[LDA] magnesium zinc oxide (MgZnO2) (No. 166), O_i[0], biaxially strained by -1.6% in the (0001) plane ({111} in cubic notation), cell of 28 atoms, elemental reference states: formation energy = 1.89 eV
[GGA-PBE] rock-salt sodium chloride, Li_i[0], 32-atom cell, Na-rich growth conditions (remark: doubtful: it includes the strain energy of another functional's geometry): formation energy = 2.32 eV
[GGA-PBE] ZrS2 (zirconium disulfide), V_Zr[0] in a sheet, 36-atom cell, Zr-rich growth conditions (remark: doubtful: it includes the strain energy of another functional's geometry): formation energy = 6.96 eV
[LDA] In2AlNAs2 (No. 44), H_i[0], 30-atom host supercell, chemical potentials taken from the elemental phases (remark: doubtful: it includes the strain energy of another functional's geometry): formation energy = -0.54 eV
[SevenNet-l3i5 (machine-learned potential)] GeSi9 (No. 8), Ge_Si[0] (site 7 of 9), 30-atom cell, Si-rich growth conditions: formation energy = -0.04 eV
[PET-OMat-S (machine-learned potential)] yttrium scandium indium nitride (YSc3In2N6) (No. 25), V_Sc[0] (site 1 of 3), 24-atom host supercell, chemical potentials taken from the elemental phases: formation energy = 8.34 eV
[rev-vdW-DF2] W2Mo2S7Se (No. 6), W_Mo[0] (next to 5 S and 1 Se), 24-atom host supercell, chemical potentials taken from the elemental phases: formation energy = 0.14 eV
[GGA-PBEsol] W2B (ditungsten boride) (No. 140), O_i[0], W-rich chemical potentials, 24 atoms per supercell, biaxial ε∥ = -2% in (001) (remark: doubtful: it includes the strain energy of another functional's geometry): formation energy = 0.91 eV
[LDA] strontium iron cobalt oxide (Sr2FeCoO6) (No. 225), Fe_Co[0], 40-atom host supercell, chemical potentials taken from the elemental phases: formation energy = -1.42 eV
[GGA-PBEsol] Mn2NH (R-3m), neutral N vacancy, 28-atom cell, from the pure elements (remark: doubtful: it includes the strain energy of another functional's geometry): formation energy = 1.42 eV
[SevenNet-l3i5 (machine-learned potential)] Ge7Si (No. 38), Ge_Si[0], 32-atom cell, Ge-rich growth conditions: formation energy = -0.01 eV
[GGA-PBEsol] Ge3Si5 (No. 156), V_Si[0] (site 5 of 5), 32-atom cell, Si-rich growth conditions: formation energy = 2.41 eV
[PW91] AuSn2 (Pbca), neutral Sn-on-Au antisite, 24-atom cell, Sn-rich (remark: doubtful: it includes the strain energy of another functional's geometry): formation energy = 1.26 eV
[SevenNet-0 (machine-learned potential)] thorium ruthenium boride (ThRu2B2) (No. 70), V_Th[0], 30-atom host supercell, chemical potentials taken from the elemental phases: formation energy = 3.52 eV
[LDA] Ga2AlBN4 (No. 6), Al_Ga[0] (site 2 of 2), 32-atom host supercell, chemical potentials taken from the elemental phases (remark: doubtful: it includes the strain energy of another functional's geometry): formation energy = -1.86 eV
[r²SCAN+D3(BJ)-ATM] InGaPAs (Pmm2), neutral P-on-As antisite, 32-atom cell, from the pure elements (remark: doubtful: it includes the strain energy of another functional's geometry): formation energy = -0.04 eV
[GGA-PBEsol] monoclinic hafnium oxide (No. 14), Hf_i[0], 24-atom cell, O-rich growth conditions (remark: doubtful: it includes the strain energy of another functional's geometry): formation energy = 16.14 eV
[MACE-MPA-0+D3(BJ) (machine-learned potential)] Bi6Te5Se (P3m1), neutral N interstitial, 36-atom cell, from the pure elements: formation energy = 2.10 eV
[GGA-PBEsol] Re2Al intermetallic (No. 139), V_Al[0], 27-atom cell, Al-rich growth conditions: formation energy = 3.27 eV
[GGA-PBE] tetragonal tungsten disilicide (No. 139), V_W[0], W-rich chemical potentials, 27 atoms per supercell, biaxial ε∥ = -0.5% in (001) (remark: doubtful: it includes the strain energy of another functional's geometry): formation energy = 3.02 eV
[GGA-PBE] GaBAsSb (No. 160), Ga_i[0], 28-atom host supercell, chemical potentials taken from the elemental phases (remark: doubtful: it includes the strain energy of another functional's geometry): formation energy = 3.78 eV
[LDA] tin silicide (SnSi7) (No. 215), V_Si[0] (next to 3 Si and 1 Sn), 32-atom cell, Si-rich growth conditions: formation energy = 2.52 eV
[SevenNet-l3i5 (machine-learned potential)] NaMgBO3 (No. 15), V_O[0] (5-fold site), 36-atom host supercell, chemical potentials taken from the elemental phases: formation energy = 6.21 eV
[SevenNet-l3i5 (machine-learned potential)] LaTaO4 (lanthanum tantalate) (No. 15), V_La[0], 24-atom host supercell, chemical potentials taken from the elemental phases: formation energy = 12.33 eV
[GGA-PBE] MgCd3Te4 (P3m1), neutral Te vacancy (site 2 of 4), 32-atom cell, from the pure elements: formation energy = 2.43 eV
[GGA-PBEsol] hafnium tungsten titanium oxide (HfWTi2O8) (No. 35), V_O[0] (site 3 of 4), 24-atom host supercell, chemical potentials taken from the elemental phases: formation energy = 5.70 eV
[GGA-PBEsol] Ag6ZnIn intermetallic (No. 123), V_Zn[0], 32-atom host supercell, chemical potentials taken from the elemental phases (remark: doubtful: it includes the strain energy of another functional's geometry): formation energy = 1.36 eV
[GGA-PBE] AlCu intermetallic (No. 166), Cu_Al[0], 32-atom cell, Al-rich growth conditions: formation energy = 0.29 eV
[revTPSS] TiAl (titanium aluminide) (No. 187), V_Al[0], 36-atom cell, Al-rich growth conditions (remark: doubtful: it includes the strain energy of another functional's geometry): formation energy = 2.71 eV
[PET-OMat-S (machine-learned potential)] Bi4SeTe5, V_Te[0] (site 2 of 3) in a sheet, 20-atom host supercell, chemical potentials taken from the elemental phases: formation energy = 1.38 eV
[r²SCAN] Cu2Sb (P4/nmm), neutral Cu-on-Sb antisite, 24-atom cell, Sb-rich (remark: doubtful: it includes the strain energy of another functional's geometry): formation energy = 1.12 eV
[GGA-PBEsol] Heusler LiPd2Ge, V_Pd[0], 32-atom host supercell, chemical potentials taken from the elemental phases: formation energy = 0.78 eV